At the r2SCAN+SOC level, HfVB2 [Pmn21] shows a DOS within ~0.2 eV of EF of 0.397 states/eV per atom. According to WC, a (010) slab of ordered Ta0.4Nb0.6N [Amm2] (22.2 Å thick) has a DOS within ~0.2 eV of EF of 0.263 states/eV per atom. According to r²SCAN, Cu [Fm-3m] has a DOS within ~0.2 eV of EF of 0.291 states/eV per atom and a mean magnitude of the group velocity on the Fermi surface of 11.39 10⁵ m/s. According to LDA, a (11-20) film of CrB2 (about 7 Å thick) has a DOS within ~0.2 eV of EF of 0.688 states/eV per atom, an electron spin polarization in an energy window around EF of -3.99 % and a largest on-site spin moment of 0.337 μB. According to GGA-PBEsol, hcp Y [P63/mmc] has a DOS within ~0.2 eV of EF of 1.945 states/eV per atom and a mean magnitude of the group velocity on the Fermi surface of 2.591 10⁵ m/s. According to WC, a (10-10) slab of Ti2HfCN2 [P-3m1] (10.6 Å thick) has a DOS within ~0.2 eV of EF of 0.352 states/eV per atom. According to GGA-PBEsol, AuAg [R-3m] has a DOS within ~0.2 eV of EF of 0.292 states/eV per atom and a mean magnitude of the group velocity on the Fermi surface of 13.06 10⁵ m/s. At the r²SCAN level, RhGe [Pnma] shows a DOS within ~0.2 eV of EF of 0.418 states/eV per atom.